{"formula": "Hf4Se5S3", "case": "sheet", "xc": "DFT-HSE06", "remark": "doubtful: it includes the strain energy of another functional's geometry", "mixing enthalpy ΔH_mix with respect to HfS₂ and HfSe₂ in the same 2D structure [meV/atom]": 1.891}
{"formula": "ordered HfSe₀.₅S₁.₅", "case": "sheet", "xc": "PET-OMAD-S (machine-learned potential)", "mixing enthalpy ΔH_mix with respect to HfS₂ and HfSe₂ in the same 2D structure [meV/atom]": -0.518}
{"formula": "Hf2Se3S", "case": "sheet", "xc": "MACE-MPA-0+D3(BJ) (machine-learned potential)", "remark": "doubtful: the cell and its end members may not have kept one structure", "mixing enthalpy ΔH_mix with respect to HfS₂ and HfSe₂ in the same 2D structure [meV/atom]": 4.761}
{"formula": "Hf₃Se₅S", "case": "sheet", "xc": "MACE-MPA-0 (machine-learned potential)", "remark": "doubtful: the cell and its end members may not have kept one structure", "mixing enthalpy ΔH_mix with respect to HfS₂ and HfSe₂ in the same 2D structure [meV/atom]": -1.894}